Calculated properties

Zr<sub>3</sub>Ti<sub>6</sub>SbO<sub>20</sub> (P1, no. 1), neutral point defect Va<sub>Ti</sub>, under titanium-rich conditions by r²SCAN → defect formation enthalpy ΔH<sub>f</sub> 8.41 eV
Cs<sub>2</sub>HgCd<sub>2</sub>Te<sub>4</sub> (Ibam, no. 72), neutral point defect Va<sub>Cd</sub>, under cadmium-rich conditions by r2SCAN+rVV10 → defect formation enthalpy ΔH<sub>f</sub> 1.96 eV